Calculated properties

| crystal | space group | system | functional | result |
|---|---|---|---|---|
| ZrSn2S3Se3 | P3m1, trigonal | (0001) in-plane biaxial strain of +0.5% | r2SCAN+D3(BJ) | lowest optical phonon at the zone centre (negative if imaginary) 19.80 cm⁻¹ |
| Mo2In3Sb | Fmm2, orthorhombic | - | PET-OMat-S (machine-learned potential) | lowest optical phonon at the zone centre (negative if imaginary) 81.28 cm⁻¹ |
| VRu2Zn | Fm-3m, cubic | under 10 GPa pressure | PET-MAD-S 1.6 (machine-learned potential) | lowest optical phonon at the zone centre (negative if imaginary) 202.5 cm⁻¹ |
| TiNi4 | I4/m, tetragonal | - | GGA-PBEsol | lowest optical phonon at the zone centre (negative if imaginary) 170.0 cm⁻¹ |
| Ta3NbW2C3 | P3m1, trigonal | - | PET-OMat-S (machine-learned potential) | lowest optical phonon at the zone centre (negative if imaginary) 48.50 cm⁻¹ |
| AgCd2AlTe4 | I-42m, tetragonal | (001) in-plane biaxial strain of +1.5% | PET-OMAD-S (machine-learned potential) | lowest optical phonon at the zone centre (negative if imaginary) 37.33 cm⁻¹ |
| VNO2F6 | Cmmm | at 4 GPa | PET-OMat-S+D3(BJ) (machine-learned potential) | lowest optical phonon at the zone centre (negative if imaginary) 26.97 cm⁻¹ |
| Zr5TiSn2 | I4/mmm, tetragonal | under +3% shear between [001] and [110] | GGA-PBEsol | lowest optical phonon at the zone centre (negative if imaginary) 21.35 cm⁻¹ |
| KNa2VO4 | I-42m, tetragonal | under 2.5 GPa pressure | LDA+U | lowest optical phonon at the zone centre (negative if imaginary) 149.9 cm⁻¹ |
| Cu6MgAl | Fm-3m, cubic | - | EAM (force field) | lowest optical phonon at the zone centre (negative if imaginary) 35.15 cm⁻¹ |
| Cu2SiSe3 | Cc, monoclinic | - | r²SCAN | lowest optical phonon at the zone centre (negative if imaginary) 53.27 cm⁻¹ |
| Li5CuO4 | C2/m, monoclinic | - | r2SCAN+D3(BJ) | lowest optical phonon at the zone centre (negative if imaginary) 253.2 cm⁻¹; mean electronic relative permittivity 4.107; long-wavelength refractive index (mean over directions) 2.026 |